Calculated properties

## vacuum-separated Hf₀.₅Zr₀.₅O₂ (010) slab containing 6 cation layers and constructed from the monoclinic structure (space group P21/c), Hf and Zr planes interleaved one by one, -1.5% applied biaxial strain, both faces bare
HSE06 on r²SCAN+rVV10 geometries results
remark: not checked against measurements
γ_surf (mean of both faces, relative to the equally strained crystal): 1.31 J m⁻²
relative energy (unstrained monoclinic P21/c bulk taken as zero): 370.7 meV per cation
energy of the corresponding bulk at the same strain with respect to unstrained monoclinic (P21/c) bulk: 19.5 meV per cation
absolute vacuum-level difference between the two surfaces: 0.03 eV

## perovskite SrTiO3 with 2 Gd for Sr and 1 Sr vacancy in 8 formula units, lowest arrangement found, stress-free, space group Pmm2, pseudocubic axes a ≤ b ≤ c
PBEsol results
remark: not checked against measurements
length of lattice vector a: 3.835 angstrom
unit-cell dimension b: 3.836 angstrom
c: 3.973 angstrom
unit-cell volume per formula unit (V/Z): 58.44 Å³
average cation–anion–cation bond angle between linked octahedra: 161.2 °

## 4H-carborundum, v_Si-C_Si complex, 4H polytype, charge -3, spin 1/2, on the hexagonal site of Si and the quasi-cubic site of Si, about Cs symmetry, nucleus: Si with 4 C at 1.87 to 1.89 Å, 4.64 Å from the atom with the most spin, mean of 2 alike
DD-PBE0 on HSE06 geometries results
remark: the isotropic part lacks core polarization
isotropic ²⁹Si hyperfine parameter A_iso: -8.72 MHz
anisotropic HF interaction constant b for ²⁹Si (defined by A∥ = a + 2b): -1.50 MHz

## bare (110) face of tungsten, reaction [C8H20NSi]* + HfCl4 → Cl* + [C8H20NSi]HfCl3* at a full inhibitor layer of butyl(dimethylamino)dimethylsilane (bound by SiMe2(nBu)(NMe2) → SiC8H20N* + ½ H2; 2.0 per nm²), less one molecule per cell,, in-plane cell area 1.48 nm²
r²SCAN+rVV10 results
remark: not checked against measurements; from a constrained structure, not a true saddle
ETS relative to the separated reactants: 0.32 eV
activation energy from the adsorbed state: 0.91 eV

## cleavage of hydrogen from surface-bound COOH, with CO₂ and H both staying adsorbed, on Mo₃Si(110) terminated by silicon
harmonic transition-state theory on r²SCAN+rVV10//rev-vdW-DF2 results
remark: the same calculation in rev-vdW-DF2 missed its lab check on barriers
lg(k_fwd/s⁻¹) at 200 °C: 4.6
lg(k_fwd/s⁻¹) at 300 °C: 6.0
lg(k_fwd/s⁻¹) at 400 °C: 7.0
lg(k_rev/s⁻¹) at 300 °C, site-normalised, unit coverages: 6.0

## self-trapped-hole peroxide state (q = +2) in amorphous InGaZnO₄ quenched at 3 K/ps, on atoms within a few Å of an O site at the top of the valence band, originally bonded to Ga at 1.84 Å, Ga at 1.90 Å, Zn at 1.97 Å, In at 2.22 Å, Fermi level at the conduction band minimum, against the perfect film
HSE06 results
remark: a learned potential made the glass; not checked against measurements, and a related check on crystals missed; one site in one model
formation energy at charge +2: 3.47 eV

## (0001)-oriented α-quartz (SiO₂) with 9.7 × 10¹⁴ geminal surface hydroxyls per cm², etch step (*O)2SiF2 + CHF3(g) → (*O)SiF3 + *OCHF2 (CHF3 breaking the Si-O back bond), A_cell = 1.44 nm²
transition-state theory on HSE06-D3(BJ)//r²SCAN+rVV10 with a CCSD(T) cluster correction results
remark: r2SCAN+rVV10 missed its lab check on barriers
log10 of the forward rate per vacant site (s⁻¹) from the gas at a reactant partial pressure of 1 Torr and 25 °C: -50.6
log10 of the forward rate per vacant site (s⁻¹) from the gas at a reactant partial pressure of 1 Torr and 250 °C: -28.8
log10 of the forward rate per vacant site (s⁻¹) from the gas at a reactant partial pressure of 1 Torr and 600 °C: -17.0
log10(k/s⁻¹) for barrier crossing from the adsorbed state at 25 °C: -44.5
log10(k/s⁻¹) for barrier crossing from the adsorbed state at 250 °C: -21.1
log10(k/s⁻¹) for barrier crossing from the adsorbed state at 600 °C: -8.6

## dissociative attachment (e + Rh(SiH₃) → SiH₃⁻ + Rh, gas phase)
B2GP-PLYP-D3(BJ)//ωB97X-D3(BJ) results
remark: not checked against measurements; a ground state's spin is unsure; an atom's spin-orbit lowering may be too small
thermodynamic threshold energy at 0 K: 1.59 eV

## Ti-doped InGaZnO₄ (R3m, 6.25% of Zn sites, 7.7×10²⁰ cm⁻³), crystalline, separate Ga and Zn layers, periodic dopants (q = 0), undoped r2SCAN cell, w/o SOC
LAK on r²SCAN geometries results
remark: the same calculation in HSE06 missed its lab check
electron Drude effective mass: 0.535 m_e
intraband plasma frequency: 1.99 eV

## monoclinic HfO₂ (P21/c) with uncompensated O vacancies on 1.56% of O sites, sharing the in-plane lattice of the polar phase's (111) film at 0% biaxial strain, in the orientation where its own energy is lowest, Hf₃₂O₆₃ computational cell
PBEsol results
remark: not checked against measurements; the monoclinic phase is strongly distorted
direction-averaged clamped-strain static permittivity: 24.0
strain-clamped static permittivity along the film normal, long axis at ~55° and twofold axis at ~55° to the normal, normal within its acute angle: 20.5
one third of the trace of the optical dielectric tensor: 5.11
minimum principal value of the static relative permittivity tensor at fixed strain: 15.8
middle principal static relative permittivity at fixed strain: 22.4
largest principal static dielectric constant at fixed strain: 33.8

## amorphous In-Ga-Zn-O (In:Ga:Zn = 4:1:1), O atom (bonded to 2 In and 1 Ga; 2.77 Å from the defect) at an O vacancy holding one H (charge +1; as H on metal; the missing O was bonded to 3 In and 1 Ga; nearest metals In at 2.2 Å, In at 2.3 Å, Zn at 2.8 Å, In at 2.8 Å and Ga at 3.3 Å)
HSE06 on r²SCAN geometries results
remark: such values missed their lab check; a learned potential made the glass
electric quadrupole coupling constant C_Q of the O-17 nucleus: 5.22 MHz

## single-layer MoSe₂ capped with one MoSSe layer (S-Mo-Se, Se outermost) in AbA-CbC stacking order, stacking listed bottom to top, anions in uppercase, layers strained to a common in-plane lattice constant
r²SCAN+rVV10 results
remark: not checked against measurements
energy of the valence band top at the Gamma point measured from the vacuum level above: -4.849 eV
wavefunction weight on layer 1 from the bottom at the valence band edge Ev: 57 %
wavefunction weight on layer 2 from the bottom at the valence band edge Ev: 43 %
E_CBM(K) − E_vac (top side): -3.996 eV
wavefunction weight on layer 1 from the bottom at the conduction band edge Ec: 0.00 %
wavefunction weight on layer 2 from the bottom at the conduction band edge Ec: 100 %

## reaction Ir(acac)2* + O* → Ir(acac)* + CH3C(O)2CHC(CH3)O* on Ir(111), acac: acetylacetonate
optB88-vdW//rev-vdW-DF2 results
remark: this method puts whole depositions too far uphill
energy of reaction with all species adsorbed separately: 0.17 eV

## V_N at a (21-30) 180° domain wall in wurtzite AlN, IDB* inversion boundary, one kink per 2½ unit cells, kink-migration step, biaxial strain of +4% ⊥ P, defect charge q = +1, one defect per 83 Å² of boundary
HSE06 on r²SCAN+rVV10 geometries results
remark: not checked against measurements
Eb of the pristine domain wall (same wall area): 0.654 eV

## ferroelectric orthorhombic hafnium(IV) oxide, Sc_Hf, lowest formation energy configuration for each q
HSE06 results
remark: not checked against measurements
lowest eigenvalue of the elastic dipole tensor in charge state -1, with the Fermi level at the VBM (positive for lattice expansion): -1.0 eV
intermediate principal value of the elastic dipole tensor (positive = expansive) for charge state -1, Fermi level at the VBM: 2.2 eV
P_max(q = -1, EF = E_VBM), largest eigenvalue of the elastic dipole tensor (positive = expansion): 2.8 eV

## RhCl₃ adsorbed on Si-terminated MnP-type RhSi(011) (axes b < a < c)
detailed balance with unit sticking on r²SCAN+rVV10//rev-vdW-DF2 results
remark: the same calculation in rev-vdW-DF2 missed its lab check on binding energies; some starts fell apart, so it may be short-lived
log10(k_des/s⁻¹) at 200 °C: -33.8
log10(k_des/s⁻¹) at 300 °C: -24.8
log10(k_des/s⁻¹) at 400 °C: -18.5

## the reaction RuOF4* → RuF4* + O* on Ru(0001)
RPBE//rev-vdW-DF2 results
remark: this method puts whole depositions too far uphill
energy of reaction with all species adsorbed separately: -0.64 eV

## In vacancy with added H near the amorphous HfO₂/amorphous In₂O₃ interface, z = 3.0 Å into amorphous In₂O₃, with z = 0 at interface 1
r²SCAN results
remark: one site in one model; the glass itself may hold the carrier; includes a wider rearrangement of the stack; a broken-symmetry spin state; its depth differs with its charge; the same calculation in HSE06 missed its lab check
+3/0 trap level above the valence band edge of amorphous In₂O₃: 0.15 eV

## neutral Al atom interacting with a neutral Te atom in vacuum, lowest-lying state found, measured from the free-atom dissociation limit
scalar-relativistic r²SCAN results
remark: not checked against measurements
energy relative to the separated atoms at R = 1.1 Å: 75.58 eV
energy relative to the separated atoms at R = 1.2 Å: 51.08 eV
energy relative to the separated atoms at R = 1.3 Å: 34.68 eV
energy relative to the separated atoms at R = 1.4 Å: 23.21 eV
energy relative to the separated atoms at R = 1.5 Å: 14.95 eV
energy relative to the separated atoms at R = 1.6 Å: 8.968 eV

## reaction MoO(PhMe)* → Mo(PhMe)* + O* on Mo(110)
harmonic transition-state theory on r²SCAN+rVV10//rev-vdW-DF2 results
remark: the same calculation in rev-vdW-DF2 missed its lab check on barriers; the saddle has no imaginary mode on a rigid slab
lg(k_fwd/s⁻¹) at 200 °C: 3.9
lg(k_fwd/s⁻¹) at 300 °C: 5.5
lg(k_fwd/s⁻¹) at 400 °C: 6.6
lg(k_rev/s⁻¹) at 300 °C, site-normalised, unit coverages: 4.3

## Cu(100) (clean surface), ordered monolayer of the carboxylic acid C7H6O2 (R-COOH → RCOO* + ½ H2, R = phenyl), packing density 3.94 molecules/nm², 2 per supercell
rev-vdW-DF2 results
remark: this kind of calculation missed its lab check; such tilts were far too large
average tail tilt angle from the surface normal: 34 °

## C₂H₅ transfer from adsorbed Al(Me-amd)(C₂H₅) to the Al/Rh-terminated RhAl(110) surface to form adsorbed Al(Me-amd), Me-amd: N,N'-dimethylacetamidinate
r²SCAN+rVV10//rev-vdW-DF2 results
remark: this method puts whole depositions too far uphill
energy of reaction with all species adsorbed separately: 0.06 eV

## indium zinc oxide (amorphous, 1 In per 3 Zn), O atom (bonded to 3 In and 1 Zn; 1.59 Å from the defect) at interstitial H (charge -1; as a hydroxyl; nearest metals In at 2.3 Å, Zn at 2.4 Å, Zn at 2.6 Å, In at 2.7 Å and Zn at 2.7 Å)
r²SCAN results
remark: such values missed their lab check; a learned potential made the glass; it may ionize in a larger cell; metals trap two of the electrons, and in HSE06 such forms are almost never as stable as charge +1
electric quadrupole coupling constant C_Q of the O-17 nucleus: 1.88 MHz
asymmetry parameter of the nuclear quadrupole interaction: 0.52

## a stack of SiO2 on 4H-SiC(11-20), interface 2
r²SCAN results
remark: one small model of the interface; the same calculation in HSE06 missed its lab check
valence band offset (VBM of 4H-SiC less that of amorphous SiO2): 1.68 eV
conduction band offset (CBM of amorphous SiO2 less that of 4H-SiC): 2.08 eV

## amorphous In-Ga-Zn oxide (In:Ga:Zn = 5:1:3), O atom (bonded to 2 In and 1 Ga at 1.83 to 2.24 Å), defect-free, quenched sample 3
LAK on r²SCAN geometries results
remark: such values missed their lab check; a learned potential made the glass
electric quadrupole coupling constant C_Q of the O-17 nucleus: 3.32 MHz

## Zr in place of Ga at the 180° domain wall on (10-10) in wurtzite GaN, the zigzag inversion boundary IDB*, charge +1, one defect per 99 Å² of wall, wall moving held flat
LDA on r²SCAN+rVV10 geometries results
remark: not checked against measurements
Eb of the pristine domain wall (same wall area): 3.459 eV

## gaseous Rh(Me-amd)(CO)2, name: dicarbonyl(N,N'-dimethylacetamidinato)rhodium
binary-encounter-Bethe (BEB) theory on Hartree-Fock orbitals with an ωB97M-V threshold results
remark: not checked against measurements; Hartree-Fock's electronic state may differ from DFT's
σ_max (total electron-impact ionization): 24.0 Å²
electron kinetic energy at the ionisation cross-section peak (E_peak): 84 eV

## HOCl + Ge(OH)₂(GeH₃)₂ → HCl + Ge(OH)₂(GeH₃)(OGeH₃) (in water), un-ionized molecules at 1 M in pure water, without explicit solvation
ωB97M-V/C-PCM//B3LYP-D4 results
remark: checked against only a few measurements
Gibbs free energy of reaction at 25 °C: -292.0 kJ mol⁻¹

## scission of the Si-N bond of Si(NH₂)(OH)₂-NHSiH₃ (a Si3N4 model cluster) by OH⁻ in aqueous solution, with 3 extra explicit water molecules and 1 M etchant, via an associative route
DLPNO-CCSD(T)/CBS//B3LYP-D4 plus ωB97M-V/SMD solvation results
remark: this method missed its lab check
relative Gibbs energy of intermediate 3 (adduct, 25 °C, separated reactants = 0): -3.3 kJ mol⁻¹
ΔG(INT4) vs. separated reactants (adduct, 25 °C): 44.3 kJ mol⁻¹
product-complex free energy at 25 °C, referenced to the free reactants: -29.8 kJ mol⁻¹

## gaseous MnS2⁻, anion of: manganese disulfide
ωB97M-V//ωB97X-D3(BJ) results
remark: spin-contaminated
multiplicity of the electronic ground state: 5

## Si dangling bond with three Si back-bonds near the SiO₂/Si₀.₇₅Ge₀.₂₅(001) interface, the Si₀.₇₅Ge₀.₂₅ strained to Si, 0.8 Å into the Si0.75Ge0.25 from interface 2, total charge 0, reaction: Si• + NH3 → Si-NH2 + H
HSE06 + transition-state theory with a kT/h prefactor results
remark: one path at one site in one model; the bonds that change differ from those named; the released atom ends up bonded, not free; the products have a lower arrangement; not checked against measurements
base-10 logarithm of the reverse rate constant (s⁻¹) including zero-point energy at 125 °C: 4.5
base-10 logarithm of the reverse rate constant (s⁻¹) including zero-point energy at 400 °C: 8.2

## N (interstitial) at the MoSi₂(110)∥SiC(111) coincidence interface (tetragonal MoSi₂, Si-terminated 3C-SiC), 1 solute per 0.71 nm², 4:9 surface unit cell match, twist angle 0.1°, SiC strain -2% and -2.3%
r²SCAN results
remark: this method missed its lab check; an idealized interface, with no sites tried inside the SiC
Rice-Wang strengthening energy per solute atom (positive = strengthening, negative = embrittling), solute remaining on the MoSi₂ surface: 0.31 eV
shift in the work of separation per unit interface area due to segregation, for cleavage leaving the solute on MoSi₂: 0.07 J m⁻²